DFT results

PdAuPtSn₂ (P3m1), lattice parameters set to PdAuNiSn₂ values | DFT-HSE06 (remark: without LO-TO splitting) | highest zone-center phonon: 226 cm-1
KrCl₂ (P4₂/mnm) | GW (G0W0 from r2SCAN) | theoretical smallest direct gap: 7.508 eV
Ti₂Zn (P6₃/mmc) | HISS (remark: doubtful: a missing or small moment may come from starting with too little spin, or none; without LO-TO splitting) | highest zone-center phonon: 281 cm-1
LaNi₄Ga (Cmmm) | SG4 | volume: 14.3 Å³/atom
Sn3H12GaN (R3m) | rVV10 | electron effective mass: 0.46 m_e
LaPt2Ge2 (I4/mmm) | DFT-HSE06 | density of states within about 0.2 eV of the Fermi level: 0.460 states/eV per atom
KBiTi₂O₆ (P4mm) | TPSS (remark: doubtful: it includes the strain energy of another functional's geometry) | formation energy: -2.47 eV/atom
B2PSb (R3m), -1% uniaxial strain along [11-20] | DFT-PBEsol (remark: doubtful: differences from other cells or methods may come from unequal k-meshes, smearings or other settings) | lowest optical phonon at the zone centre (negative if imaginary): 81.79 cm⁻¹
Ca₃PbF₈ (Pm3̄m), biaxially strained by +1.6% in the (001) plane | DFT-r2SCAN (remark: without LO-TO splitting) | highest zone-center phonon: 388 cm-1
InGaPBi (P3m1) | HSE12s (remark: without LO-TO splitting) | highest zone-center phonon: 328 cm-1
InSbO3 (R3m), at 4.5 GPa | DFT-r2SCAN | theoretical smallest direct gap: 4.108 eV
Cd2LaZn3 (P6/mmm) | DFT-PBEsol | elastic constant C33: 139.4 GPa | elastic constant C44: 45.70 GPa | Drude plasma energy (mean over directions): 4.024 eV | Drude plasma energy (in the basal plane): 3.675 eV | Drude plasma energy (along c): 4.644 eV | resistivity times mean free path, ρλ (mean over directions): 17.67 10⁻¹⁶ Ω m²
MnCdCl₂ (C2/m) | PBEsol+SOC | largest spin moment on one atom: 4.279 μB | largest orbital moment on one atom, in size: 0.008 μB
Zr₂Cu₂Si₂AsP (P4mm) | PET-OMat-S (machine-learned potential) | shear modulus (Hill average): 79.50 GPa | Young's modulus (Hill average): 198.0 GPa | elastic constant C11: 248.1 GPa | elastic constant C12: 78.51 GPa | elastic constant C13: 86.17 GPa | elastic constant C33: 178.9 GPa
CaHfSe3 (P-1) | DFT-r2SCAN (remark: without LO-TO splitting) | highest zone-center phonon: 224 cm-1
ZrGeO4 (I41/a), -0.8% biaxial strain in the (100) plane | DFT-r2SCAN | energy relative to the unstrained cell: 1.636 meV/atom | mean in-plane stress, positive in tension: -3.158 GPa